## a-HfO2 (6.7 OH/nm²), reaction [C3H7O]* + Hf(NMe2)4 → NMe2* + [C3H7O]Hf(NMe2)3 (Hf(NMe2)4 = tetrakis(dimethylamido)hafnium) at a full inhibitor layer of isopropanol (bound by iPrOH + OH* → C3H7O* + H2O; 5.0 per nm²), less one molecule per cell,, cell footprint 1.19 nm², gas pressure set to 10 Pa
transition-state theory on ωB97M-V//r2SCAN+rVV10 results
remark: not checked against measurements; an unconfirmed saddle; one patch of a glass that a learned potential made; with estimated vibrations
common logarithm of the forward reaction rate coefficient (per second, from the adsorbed state) at 250 °C: -19.3